Simulation summary

r2SCAN meta-GGA gives Zr4Co2In5 (P2/m) a formation energy from the elements of -0.40 eV per atom.